Simulation summary

1. cubic Mg1 O1 (space group Fm-3m, No. 225), nitrogen–nitrogen complex (N_O–N_O), charge state +2, D2h point symmetry: RPBE at r2SCAN's lattice bond length N-N (at the defect) 1.323 Å
2. wurtzite GaN, nitrogen–iron complex (N_i–Fe_Ga), charge state 0, Cs symmetry: PBEsol at r2SCAN's lattice bond length N-N (at the defect) 1.327 Å
3. w-AlN, nitrogen–boron complex (N_i–B_Al), charge state +1, Cs symmetry: HSE06 at r2SCAN's lattice (remark: the ground state's spin is unsure) bond length N-N (at the defect) 1.265 Å, mean distance from B to 4 N neighbours (for the defect's B) 1.616 Å